compound  system  functional  remark  infrared intensity (per cell, field normal to the surface) [km/mol]
α-cristobalite SiO2(101) with 4.9 single silanols per nm²  band of the C-H stretch of CH bonded to two O (one mode per cell) at the reacting site after the step O-HfCl3* + HCOOH → O-HfCl2(O2CH)* + HCl (earlier: HfCl4 binds at O-H and loses Cl as HCl), 1.6 nm² cell  DFT (PBEsol)  not checked against measurements; another conformer than in r2SCAN+rVV10; the product may have lower forms  2.9